Compound  Space group  System  Method  Result
rhombohedral UAu2Sn  No. 166  under uniaxial strain of +1.5% in the [1-100] direction  PBEsol  mean density of states in a window of roughly ±0.4 eV centred on EF 1.725 states/eV per atom; largest local spin magnetic moment μ_spin 2.033 Bohr magnetons; strain energy per atom 0.839 meV per atom; uniaxial stress (+ tensile, − compressive) 0.752 GPa
tetragonal CaCrCoC2  No. 119  parallel magnetic moments  r2SCAN-L  mean density of states in a window of roughly ±0.4 eV centred on EF 0.549 states/eV per atom; spin polarization P close to the Fermi level -18.78 %
monoclinic CoIrPt4Al8  No. 12  (010) plane strained biaxially by -2.4%  r2SCAN+rVV10  mean density of states in a window of roughly ±0.4 eV centred on EF 0.166 states/eV per atom
MoNbS4  Amm2  -  HSE06+D3(BJ)  mean density of states in a window of roughly ±0.4 eV centred on EF 0.319 states/eV per atom